Computed values

vdW-DF2 run on Mn3B4 (space group Immm) finished: net moment = 0.3 μB per atom
revTPSS run on Mo5Ge3 (space group P63/mcm) finished: net moment = 0.0 μB per atom
BLYP run on O'3-NaNiO2 (space group C2/m) (remark: in its own antiferromagnetic order) finished: net moment = 0.0 μB per atom
BLYP run on CeRu2Si2 (space group I4/mmm) finished: net moment = 0.2 μB per atom
r²SCANh run on layered LiVO2 (remark: in its own antiferromagnetic order) finished: net moment = 0.0 μB per atom
r²SCAN+rVV10 run on β1-Ni3Si finished: net moment = 0.0 μB per atom
r²SCAN+U run on Ba3NiTa2O9 (space group P-3m1) (remark: in its own antiferromagnetic order) finished: net moment = 0.0 μB per atom
PBE+D3 run on C14 TaFe2 finished: net moment = 0.1 μB per atom